Computed values

DFT-r2SCAN predicts that CaBi$_2$TiO$_6$ (space group R3) has an ab-plane effective electron mass of 2.9 m_0 and an electron effective mass along the c axis of 1.8 m_0.
r2SCAN+rVV10 predicts that C$_{18}$H$_{22}$N$_2$O$_{10}$ (space group P$\bar{1}$) has an effective electron mass along a direction 18° from [010] of 14 m_0.
DFT-r2SCAN predicts that Cd3BeO4 (space group Pmn21) has a m$_e$*[100] of 0.20 m_0, an effective mass of electrons along the crystallographic b axis of 0.21 m_0 and an electron effective mass along the c axis of 0.22 m_0.
DFT-r2SCAN predicts that RuOsP$_4$ (space group P2/m) has a m$_n$* at 11° to the bc-plane normal of 0.45 m_0, an effective mass of electrons along the crystallographic b axis of 1.1 m_0 and a conduction-band effective mass at 11° from the c axis of 1.5 m_0.
DFT-r2SCAN gives MgHfMoO6 (space group P42nm) an ab-plane effective electron mass of 3.6 m_0 and an electron effective mass along the c axis of 1.7 m_0.
DFT-r2SCAN predicts that Na$_2$LiF$_3$ (space group Immm) has an effective mass of electrons along the crystallographic b axis of 0.62 m_0, a m$_e$*[100] of 0.64 m_0 and an electron effective mass along the c axis of 0.65 m_0.
r2SCAN+rVV10 gives C$_{13}$H$_{13}$CuKN$_2$O$_3$S (space group P$\bar{1}$) an electron effective mass m* along a direction tilted 10° from the reciprocal axis b* of 26 m_0.
r2SCAN+rVV10 predicts that C4H12O14P2Zn (space group P-1) has a m$_e$* (7° from [100]) of 1.6 m_0 and an effective electron mass along a direction 13° from [010] of 2.9 m_0.
r2SCAN+U predicts that Fe2GeO5 (space group Cmcm) has an electron effective mass along the c axis of 8.4 m_0, an effective mass of electrons along the crystallographic b axis of 9.1 m_0 and a m$_e$*[100] of 11 m_0.
r2SCAN+rVV10 gives La$_6$RhBr$_{10}$ (space group P$\bar{1}$) a conduction-band effective mass at 14° from the c axis of 2.6 m_0, an electron effective mass along an axis tilted 14 degrees from [1$\bar{1}$0] of 6.0 m_0 and an electron effective mass along an axis tilted 17 degrees from [111] of 8.9 m_0.
DFT-r2SCAN gives Li2ZnGeS4 (space group Pna21) an effective mass of electrons along the crystallographic b axis of 0.66 m_0, an electron effective mass along the c axis of 1.4 m_0 and a m$_e$*[100] of 2.3 m_0.
DFT-r2SCAN gives FrKHfO$_3$ (space group Cmcm) an effective mass of electrons along the crystallographic b axis of 0.35 m_0, a m$_e$*[100] of 0.42 m_0 and an electron effective mass along the c axis of 0.44 m_0.
DFT-r2SCAN predicts that AuInS (space group P2$_1$/c) has an effective mass of electrons along the crystallographic b axis of 0.29 m_0, a m$_e$* (20° from [100]) of 0.36 m_0 and an effective mass of electrons at an angle of 20° to the normal of the ab plane of 0.58 m_0.
r2SCAN+rVV10 predicts that VSbSe$_4$ (space group C2/m) has an effective mass of electrons along the crystallographic b axis of 0.21 m_0, a m$_e$* (14° from [100]) of 1.3 m_0 and an effective mass of electrons at an angle of 14° to the normal of the ab plane of 8.8 m_0.
DFT-r2SCAN predicts that Na$_3$Sc$_2$AlSe$_6$ (space group C2/m) has a m$_e$*[100] of 0.45 m_0, an effective mass of electrons along the crystallographic b axis of 0.46 m_0 and a conduction-band effective mass normal to the (001) plane of 7.1 m_0.
r2SCAN+U+rVV10 gives V(C$_4$O$_4$)F·2H$_2$O (space group P2$_1$/c) a m$_e$* (2° from [100]) of 16 m_0.
DFT-r2SCAN gives NaRhSeS (space group R3m) an ab-plane effective electron mass of 0.32 m_0 and an electron effective mass along the c axis of 0.47 m_0.
r2SCAN+rVV10 predicts that C$_{10}$H$_8$ClN (space group Pca2$_1$) has an effective mass of electrons along the crystallographic b axis of 1.9 m_0, an electron effective mass along the c axis of 14 m_0 and a m$_e$*[100] of 41 m_0.
DFT-r2SCAN gives NaCaPO4 (space group Cmcm) an electron effective mass along the c axis of 0.48 m_0, a m$_e$*[100] of 0.52 m_0 and an effective mass of electrons along the crystallographic b axis of 0.53 m_0.
r2SCAN+U predicts that K$_2$CdFeF$_6$ (space group I4/mmm) has an ab-plane effective electron mass of 0.52 m_0 and an electron effective mass along the c axis of 0.55 m_0.
DFT-r2SCAN predicts that Li3Mg2OsO6 (space group C2/m) has a m$_e$* (4° from [100]) of 2.0 m_0, an effective mass of electrons along the crystallographic b axis of 18 m_0 and an effective mass of electrons at an angle of 4° to the normal of the ab plane of 18 m_0.
DFT-r2SCAN gives Rb2KNaO2 (space group Ibam) a m$_e$*[100] of 0.35 m_0, an electron effective mass along the c axis of 0.39 m_0 and an effective mass of electrons along the crystallographic b axis of 0.42 m_0.
DFT-r2SCAN gives CsP$_4$H$_7$ (space group P1) an electron effective mass along an axis tilted 18 degrees from [1$\bar{1}$$\bar{1}$] of 0.31 m_0, an electron effective mass along an axis tilted 14 degrees from [11$\bar{1}$] of 1.4 m_0 and a m$_n$* at 20° to the bc-plane normal of 2.5 m_0.
r2SCAN+rVV10 predicts that Cs$_2$K$_2$ZnBi$_2$ (space group R$\bar{3}$m) has an ab-plane effective electron mass of 0.29 m_0 and an electron effective mass along the c axis of 0.19 m_0.